DFT results

Compound  Space group  Theory  Calculated DD-RSH-CAM minimum direct gap minus fundamental gap [eV]
Bi4O7  P-1, No. 2  DD-RSH-CAM with spin-orbit coupling  0.11
SrGe3S4  Pm, No. 6  DD-RSH-CAM with spin-orbit coupling  0.00
RbSb2Se4  P-1  DD-RSH-CAM with spin-orbit coupling  0.44
InSbS  C2/m, No. 12  DD-RSH-CAM with spin-orbit coupling  0.35